Calculated properties

Sr4PbTe5 [I4/mmm, tetragonal]; DFT (PBEsol); CBM effective mass 0.17 m0